First-principles data

With r²SCAN, we obtain for Nb5W4Co (space group P4/mmm) (ε_biax = +3% in the (100) plane, all other strains zero) (remark: not the ground state; doubtful) a density of states within about 0.2 eV of the Fermi level of 0.732 states/eV per atom, an energy relative to the unstrained cell of 45.89 meV/atom and a mean in-plane stress, positive in tension of 13.91 GPa.
With r²SCAN, we obtain for V4N (space group Pm-3m) (-1% biaxial strain parallel to (110)) a density of states within about 0.2 eV of the Fermi level of 1.080 states/eV per atom, an energy relative to the unstrained cell of -1.274 meV/atom and a mean in-plane stress, positive in tension of 0.810 GPa.
Calculations on ZrCu4Mg (space group F-43m) with HSE06 yield a density of states within about 0.2 eV of the Fermi level of 0.337 states/eV per atom, a shear modulus (Hill average) of 54.95 GPa, a Young's modulus (Hill average) of 141.6 GPa, an elastic constant C11 of 170.2 GPa, an elastic constant C12 of 82.63 GPa and an elastic constant C44 of 63.95 GPa.
Calculations on TiPt2S2Se4 (space group P-3m1) (+2% biaxial strain parallel to (0001)) with LAK yield a density of states within about 0.2 eV of the Fermi level of 0.319 states/eV per atom.